Computed values

adsorbed Al5 cluster on the basal plane of monolayer 1T-HfS$_2$, energetically best mounded or standing shape by r2SCAN+rVV10 => shortest Al-Al distance within the cluster 2.50 Å, shortest distance to a surface S atom 2.30 Å, net Bader charge on the cluster 3.64 e, net Hirshfeld spin moment on the cluster 0.6 μB, adhesion energy against the free cluster frozen in this shape (positive if bound) 4.32 eV
a 6-atom Al cluster on bare CoSi2(111), ending in a Si-Co-Si trilayer, lowest heaped or upright form by r2SCAN+rVV10 => shortest Al-Al distance within the cluster 2.64 Å, shortest distance to a surface Si atom 2.45 Å, net Bader charge on the cluster 5.61 e, net Hirshfeld spin moment on the cluster 0.0 μB, adhesion energy against the free cluster frozen in this shape (positive if bound) 12.81 eV